Computed values

| compound | symmetry | theory | net magnetization [Bohr magnetons per atom] |
|---|---|---|---|
| Mn2SeTe | P-6m2 | BLYP | 0.00 |